Simulation summary

amorphous InGaZnO4 generated with a cooling rate of 270 K/ps, O atom (bonded to 3 Ga; 2.93 Å from the defect) at an O vacancy holding two H (charge +2; as one H on metal and a hydroxyl; the missing O was bonded to 2 Ga and 1 Zn; nearest metals Ga at 1.8 Å, Zn at 1.9 Å, Ga at 2.4 Å, In at 2.8 Å and Zn at 3.6 Å)
functional: HSE06 on r²SCAN geometries
remark: such values missed their lab check; a learned potential made the glass; includes a lasting rearrangement of the glass
¹⁷O quadrupole coupling constant (C_Q): 6.70 MHz